Computed values

G₀W₀@r2SCAN run on SrGa2GeSiO8 [#14], start: r²SCAN finished: minimum direct G0W0 band gap (r2SCAN starting point) = 6.78 eV, minimum direct gap minus fundamental gap from G0W0 on top of r2SCAN = 0.00 eV